At the HSE06 ΔSCF on r2SCAN geometries level, a Ga atom (with a share of the trapped electrons; neighbours O at 1.84, 1.86 and 2.02 Å; nearest metal In at 2.64 Å; 1.48 Å from the defect) at an O vacancy (charge 0; the missing O was bonded to 1 In, 1 Ga and 2 Zn; nearest metals Ga at 1.5 Å, In at 1.9 Å, Zn at 2.4 Å, Zn at 2.5 Å and Zn at 3.6 Å) in amorphous InGaZnO4 of low density (5.24 g/cm³) (remark: not checked against measurements; a learned potential made the glass) shows a ΔE_B(Ga 2p) with respect to the pristine-film Ga average of 0.16 eV.
According to r2SCAN ΔSCF, a Ga atom (with a share of the trapped electrons; neighbours O at 1.88, 1.94 and 1.95 Å; nearest metal Ga at 2.43 Å; 3.97 Å from the defect) at interstitial H (charge -1; as a hydroxyl; nearest metals Ga at 2.4 Å, Ga at 2.4 Å, Ga at 2.5 Å, Ga at 2.8 Å and Ga at 3.2 Å) in am-Ga2O3 (remark: not checked against measurements; a learned potential made the glass; metals trap two of the electrons, and in HSE06 such forms are almost never as stable as charge +1; includes a lasting rearrangement of the glass; without the cell's charged background, about 0.2 eV higher per unit of positive charge) has a ΔE_B(Ga 2p) with respect to the pristine-film Ga average of -0.86 eV.